Simulation summary

PBE+D3 gives the (112̄0) face of rhombohedral indium sulfide (In₂S₃) (R3̄) (9.7 Å slab) (remark: doubtful: it includes the strain energy of another functional's geometry) an E_surf of 0.5 J/m². PBE predicts that neutral antisite In on the Ga sublattice (site 1 of 2) in rhombohedral GaInAs₂ (R3m) (cell size N_atoms = 32) has an average outward relaxation of the first-neighbor shell around the defect of 0.114 Å and a largest atomic shift in the host crystal of 0.122 Å. WC gives the (100) surface of theta-Al2O3 (C2/m) (5.8 Å film) an IP of 7.1 eV. PET-OMAD-S (machine-learned potential) predicts that a (010)-oriented monoclinic AlSc₂YN₄ surface (Cm) (6.3 Å slab) has an E_surf of 2.3 J/m².